Calculated properties

compound  space group  system  method  remark  result
amorphous MgSiO3  -  one Ne atom  r2SCAN+rVV10  not checked against measurements; a learned potential made the glass; in some cells counted from a lower form of the glass  barrier to permeation (highest point of the easiest path through the glass, relative to the free gas, median over 5 cells) 1.63 eV; barrier to permeation with zero-point energy (highest point of the easiest path through the glass, relative to the free gas, median over 5 cells) 1.66 eV; barrier to diffusion (highest point of the easiest path through the glass, relative to the lowest site, median over 5 cells) 1.54 eV; barrier to diffusion with zero-point energy (highest point of the easiest path through the glass, relative to the lowest site, median over 5 cells) 1.55 eV
Pca2₁ HfO2 with 6.25% Sc on cation sites, compensated by vacancies on 1.56% of O sites  -  (001) film at +1% biaxial strain, one quasi-random Hf30Sc2O63 cell, uniform polarization reversal with oxygen crossing the cation planes, through Pbcm  r2SCAN+rVV10  not checked against measurements  switching barrier 168.3 meV per formula unit; energy of the reversed state relative to the start, with the dopants left in place 1.9 meV per formula unit; spontaneous polarization (half the charge switched along c) 68.4 μC/cm²
[WO(C3H2O4)(OH)(H2O)2] dissolved in water  -  distorted octahedral, doublet, ligand bound by 2 carboxyl O; ligand, in any protonation state: malonate  ωB97M-V/SMD//B3LYP-D4 with no outer waters  -  spin population on W 0.97
Si(100)-(2×1), with one H on each dimer atom, after adding 5.1 HF per nm²  -  one impact of a neutral 25 eV Ar atom, incident along the normal, on a line that passes 1.55 Å from F 0.4 Å above the top and 1.44 Å from Si 0.5 Å below the top, slab at 0 K  r2SCAN molecular dynamics  not checked against measurements; one trajectory, not a mean  kinetic energy of the reflected Ar 2.15 eV; share of its energy that the reflected Ar keeps 8.6 %; exit angle of the reflected Ar (from the normal) 12 degrees; scattering angle of the reflected Ar (from its incident direction) 168 degrees
adsorbate-free Pt(111)  -  one impact of a neutral 4 eV Xe atom, incident at 45° from the normal, on a line that passes 1.61 Å from Pt at the top and 0.84 Å from Pt at the top, slab at 0 K, depths below the host's highest atom, negative above it  r2SCAN molecular dynamics  one trajectory, not a mean  gain in potential energy (at 142.4 fs) 1.30 eV; gain in potential energy (at 178.4 fs) 0.95 eV; gain in potential energy (at 244.4 fs) 0.69 eV; gain in potential energy (at 304.4 fs) 0.51 eV; gain in potential energy (at 334.4 fs) 0.47 eV; gain in potential energy (at 394.4 fs) 0.52 eV
reaction Rh(EtCp)(cod)* → Rh(cyclo[C(CHCH3)CHCHCHCH])(cod)* + H* on Rh(211) precovered with 7.9 O per nm²  -  1.78 nm² cell, cod: 1,5-cyclooctadiene  optB88-vdW//rev-vdW-DF2  the same calculation in rev-vdW-DF2 missed its lab check on clean surfaces' barriers; the barrier may be too high, as the path starts above the reactants' lowest state; the surface itself rearranges; the layer rearranges into a higher form than its reference, and a lower one may exist  activation barrier from the adsorbed reactant 1.52 eV
reaction NiCp(NO)* → Ni(Cp)* + NO* on Ni/Si-terminated NiSi(111) precovered with 2.6 N(CH3)2 per nm²  -  1.16 nm² cell  harmonic transition-state theory on r2SCAN+rVV10//rev-vdW-DF2  the same calculation in rev-vdW-DF2 missed its lab check on clean surfaces' barriers; the layer rearranges into a higher form than its reference, and a lower one may exist; may be too fast, as any rise to the separated fragments isn't counted  log10 of the reaction probability per collision from the gas (300 °C, if the layer doesn't block it) 0.0
baddeleyite (zirconia)  -  Mg atom occupying a Zr lattice site, net spin 0 μB at charge 0 and 1 μB at charge -1  DFT-HSE06  one charge is never the lowest (negative U); one vibration describes it poorly; the host also self-traps holes; from an extrapolated curve; such barriers missed their lab check, and real ones can be far lower  Marcus capture barrier (hole capture at charge -1) 0.21 eV
monoclinic hafnium oxide  P2_1/c, monoclinic  Hg atom occupying a Hf lattice site, charge -3, spin 1/2, about C1 symmetry, nucleus: Hf with 7 O at 2.06 to 2.21 Å, 3.89 Å from the atom with the most spin  DD-PBE0 on HSE06 geometries  this charge is never the stable one; the isotropic part lacks core polarization  isotropic ¹⁷⁷Hf hyperfine coupling a 6.78 MHz; axial ¹⁷⁷Hf hyperfine coupling b (A∥ = a + 2b) 0.69 MHz
GaN(10-10) passivated with one NH2 group on every outermost Ga and one H atom on every outermost N  -  band of the Ga-N stretch of NH2 bonded to Ga (mixed with the antisymmetric Ga-N stretch of NH bonded to three Ga; 6 modes per cell), 1.0 nm² cell  DFT-PBEsol  not checked against measurements  infrared intensity (per cell, field normal to the surface) 95 km/mol
(0001)-cut slab of B4 (wurtzite, P63mc) ZnO with 7 cationic layers and vacuum on both sides  -  2×2 cell, with 2 × (OH⁻ added on the positive face and H⁺ added on the negative face) per 36 Å² cell  r2SCAN+rVV10  not checked against measurements  mean bond length in cation layer 1 (counted from the polarization's positive face) 2.029 Å; mean bond length in cation layer 2 (counted from the polarization's positive face) 1.974 Å; mean bond length in cation layer 3 (counted from the polarization's positive face) 1.971 Å; mean bond length in cation layer 4 (counted from the polarization's positive face) 1.971 Å; mean bond length in cation layer 5 (counted from the polarization's positive face) 1.971 Å; mean bond length in cation layer 6 (counted from the polarization's positive face) 1.972 Å
amorphous indium-zinc oxide (1:5 In:Zn)  -  O atom (neighbours Zn at 1.89 Å (which has 3 O), Zn at 1.94 Å (4 O), Zn at 1.98 Å (4 O), Zn at 2.00 Å (4 O); 3.04 Å from the defect) at an O vacancy (charge +2; the missing O was bonded to 1 In and 3 Zn; nearest metals Zn at 2.4 Å, Zn at 2.5 Å, Zn at 2.7 Å, Zn at 3.1 Å and In at 3.1 Å)  LAK on r2SCAN geometries  such values missed their lab check; a learned potential made the glass; includes a lasting rearrangement of the glass  quadrupole coupling C_Q of ¹⁷O 2.90 MHz; field-gradient asymmetry η 0.68
amorphous InGaZnO_x (In/Ga/Zn molar ratio 3/1/1)  -  O atom (bonded to 2 In and 1 Ga; 3.48 Å from the defect) at interstitial H (charge -1; as a hydroxyl; nearest metals Ga at 2.4 Å, In at 2.5 Å, In at 2.6 Å, Ga at 2.9 Å and In at 3.1 Å)  LAK on r2SCAN geometries  such values missed their lab check; a learned potential made the glass; it may ionize in a larger cell; metals trap two of the electrons, and in HSE06 such forms are almost never as stable as charge +1; includes a lasting rearrangement of the glass  quadrupole coupling C_Q of ¹⁷O 4.75 MHz
W on Ga's site with added H near the interface of amorphous Al2O3 on β-Ga2O3(-201)  -  0.3 Å into the β-Ga2O3 from interface 1  DFT-r2SCAN  one site in one model; not checked against measurements  binding energy (positive if bound) relative to a free H atom (charge +1 before and after) 2.24 eV; binding energy (positive if bound) relative to a free H atom (charge 0 before and after) 2.90 eV; binding energy (positive if bound) relative to a free H atom (Fermi level at the CBM of β-Ga2O3) 2.24 eV
C  Fd-3m  B on C's site next to B on C's site, charge 0, D3d symmetry  PBEsol at r2SCAN's lattice  -  mean distance from B to 3 C neighbours (for the other of the defect's two B) 1.539 Å; mean distance from B to 3 C neighbours (for one of the defect's two B) 1.539 Å
MgZn3Se4  P-43m, cubic  Ge atom occupying a Mg lattice site, an ordered alloy  DFT-HSE06  -  distance from the Ge atom to its nearest neighbour, Se (charge +2) 2.39 Å; displacement of the Ge atom from the lattice site (charge +2) 0.02 Å; distance from the Ge atom to its nearest neighbour, Se (charge +1) 2.54 Å; displacement of the Ge atom from the lattice site (charge +1) 0.00 Å; distance from the Ge atom to its nearest neighbour, Se (charge 0) 2.66 Å; displacement of the Ge atom from the lattice site (charge 0) 0.01 Å
AlAs  F-43m  under a constant hydrostatic pressure of 8 GPa, in tension along [100], other stresses relaxed, stress and strain counted from the hydrostatic state  DFT-r2SCAN  past the first instability in r2SCAN  shortest Al-As distance (among the unstrained crystal's neighbours, at the highest stress) 2.54 Å; longest Al-As distance (among the unstrained crystal's neighbours, at the highest stress) 2.54 Å
the reaction cyclo[CH(SiI3)CHCHCHCH]* → (Cp)* + SiI3* on Co/Si-terminated CoSi2(110)  -  -  rev-vdW-DF2  not checked against measurements  reaction energy (each species adsorbed separately) -1.08 eV
β-phase Si3N4(0001) at coverages of 6.0 NH2 nm⁻² and 6.0 NH nm⁻²  -  reaction N-SiH2(NEt2)* + N2H4 → N-SiH2(NHNH2)* + HNEt2 (co-reactant's ligand exchange; following N-H* + SiH2(NEt2)2 → N-SiH2(NEt2)* + HNEt2; the grafted Si is bonded to one NH of the surface), 1.50 nm² cell  transition-state theory on HSE06-D3(BJ)//r2SCAN+rVV10 with a ωB97M-V cluster correction  r2SCAN+rVV10 missed its lab check on barriers  log10 of the rate constant of crossing the barrier in s⁻¹ (from the adsorbed state, 300 °C) -1.0; log10 of the rate constant of crossing the barrier in s⁻¹ (from the adsorbed state, 400 °C) 0.9
in-plane Ar diffusion at the Rh(111)/TiN(111) coincidence interface (Ti-terminated TiN)  -  matched at 16:13 surface cells, rotated by 13.9°, TiN strained by -0.4% and -0.4%  RPBE  the same calculation in r2SCAN missed its lab check; an idealized interface  energy of the substitutional Ar above the most stable state of Ar there 0.00 eV; energy of the pair of substitutional Ar and a vacancy on Rh sites above the most stable state of Ar there 0.24 eV
SiC  P63mc  cleavage on the (01-12) plane, 4H polytype, a corrugated cut whose sides interlock by 0.10 Å, with C outermost on one side and Si on the other  DFT-r2SCAN  -  largest atomic magnetic moment (at a rigid opening of 1.05 Å) 0.18 μB; largest atomic magnetic moment (at a rigid opening of 1.4 Å) 0.58 μB; largest atomic magnetic moment (at a rigid opening of 1.9 Å) 0.76 μB; largest atomic magnetic moment (at a rigid opening of 2.6 Å) 0.85 μB; largest atomic magnetic moment (at a rigid opening of 3.6 Å) 0.88 μB
H2O adsorbate on molybdenum (110) with ethylbenzene preadsorbed at an areal density of 1.7 nm⁻²  -  1.75 nm² cell, PhEt: ethylbenzene  rev-vdW-DF2  this method missed its lab check on clean surfaces; the search may have missed a lower arrangement of the layer; the clean surface's cell may differ in width  change in adsorption energy from the clean surface (positive if weaker) 0.12 eV
c-boron nitride  -  Ni atom occupying a B lattice site, charge -1, spin 1, about Cs symmetry, nucleus: B with 4 N at 1.51 to 1.59 Å, 2.58 Å from the atom with the most spin, mean of 2 alike  DFT-HSE06  in a test radical the isotropic part was over 25% off the all-electron value  principal ¹¹B hyperfine value (smallest in size) 1.05 MHz; principal ¹¹B hyperfine value (middle in size) -2.22 MHz; principal ¹¹B hyperfine value (largest in size) -2.82 MHz; core-polarization part of the isotropic ¹¹B hyperfine coupling 0.26 MHz
CH3I surface species on ScSi(010) with Sc and Si in the topmost layer (axis lengths c < a < b)  -  -  rev-vdW-DF2  -  shortest bond from adsorbate I to surface Sc 3.07 Å; C-H bond length within the adsorbate 1.09 Å; C-I bond length within the adsorbate 2.26 Å
wet HF + HCl etching of the Si–O bond in Si(OH)2–O of the cyclic strained-SiO2 model Si(OH)2O(SiH2O), aqueous  -  3 further explicit waters, etchant at 1 mol/L, its parts already together, associative path  r2SCAN-D4/SMD//B3LYP-D4  this method missed its lab check; a structure keeps a stray imaginary mode  Gibbs energy of the intermediate relative to the separated reactants (adduct, 25 °C) -24.5 kJ/mol
amorphous GeSe2  -  reaction Se-Se + H2S → Se-SH + H-Se of one molecule with one Se-Se bond, at one 2.36 Å bond picked as typical, with the attacked Se bonded to 1 Se and 1 Ge, and the leaving Se to 1 Ge and 1 Se at an angle of 98° to the bond, with the molecule beside it, before it reacts  r2SCAN+rVV10  a learned potential made the glass  distance from the attacked Se to the leaving Se 2.36 Å; distance from the attacked Se to the molecule's S 3.72 Å; distance from the molecule's S to the transferred H 1.35 Å; distance from the leaving Se to the transferred H 2.81 Å
oxidation by H2O2 in water of the Si-C bond of Si(OH)2F-CH2SiH3, a molecular model of SiC or SiCO  -  3 further explicit waters, etchant at 1 mol/L, multistep oxidation  ωB97M-V/SMD//B3LYP-D4  this method missed its lab check; probably too high, as this functional overestimates saddles with a long O-O bond  Gibbs energy of the second transition state relative to the separated reactants (C-O forms, Si-C breaks, O-O breaks and H transfer, 25 °C) 143.9 kJ/mol
gaseous TiCl3(hfac)  -  name: trichloro(hexafluoroacetylacetonato)titanium  G0W0@ωB97X-D3(BJ)//ωB97X-D3(BJ)  not checked against measurements  binding energy of occupied level 19 (counted from the highest, with levels of like energy grouped) 18.4 eV; binding energy of occupied level 20 (counted from the highest, with levels of like energy grouped) 19.4 eV; binding energy of occupied level 21 (counted from the highest, with levels of like energy grouped) 19.5 eV; binding energy of occupied level 22 (counted from the highest, with levels of like energy grouped) 21.1 eV; binding energy of occupied level 23 (counted from the highest, with levels of like energy grouped) 21.9 eV; binding energy of occupied level 24 (counted from the highest, with levels of like energy grouped) 22.8 eV
pristine (10-10) face of AlN  -  ordered monolayer of the phosphonic acid C6H2F5O3P (R-PO(OH)2 → RPO3H* + H*, R = pentafluorophenyl, H* on a surface anion), 2.59 molecules per nm², 2 per cell  rev-vdW-DF2  not checked against measurements; protons moved, so the layer isn't quite the equation's product  reaction energy per molecule (from the uncoated surface and the gas, negative if favourable) -6.74 eV; reaction energy per area (from the uncoated surface and the gas, negative if favourable) -17.5 eV/nm²
W2C (ditungsten carbide)  P-31m, trigonal  vanadium atom occupying a W lattice site, rich limits set by the pure elements or spontaneous vacancies, ignoring other compounds  RPBE on r2SCAN geometries  not checked against measurements  solution energy (W-rich, V from bulk V) -1.06 eV; solution energy (C-rich, V from bulk V) -1.11 eV
gas-phase ligand exchange Ir(acac)(cod) + TiCl4 → Ir(cod)Cl + Ti(acac)Cl3  -  acac: acetylacetonate, cod: 1,5-cyclooctadiene  r2SCAN-D4//ωB97X-D3(BJ)  not checked against measurements  reaction enthalpy at 298 K 39.9 kJ/mol
Mg3CdTe4  P-43m, cubic  Bi atom occupying a Te lattice site, an ordered alloy  DFT-HSE06  spin-orbit coupling matters here, and is left out; the host's gap may be too narrow; not checked against measurements  transition level above valence band (0/-1) 1.13 eV; transition level below conduction band (0/-1) 1.62 eV